Computed values

According to revM11, Ba2MgAl2As4 (space group C2/m) has a calculated largest gap near EF of 5.231 eV and a calculated electronic gap between occupied and empty levels of 5.231 eV.